{"compound": "BaCa3Ge8", "space_group": "R32", "system": "-3% uniaxial strain along [0001]", "method": "PET-MAD-S 1.6 (machine-learned potential)", "energy relative to the unstrained cell [meV/atom]": 4.662, "uniaxial stress, positive in tension [GPa]": -2.063}